Crystal; Theory; Remark; Segregation energy from the same defect in bulk TaN (negative if bound) [eV]
diffusion of the interstitial H along the (10-11) twin boundary in WC-type TaN; GGA-PBEsol; not checked against measurements; -1.19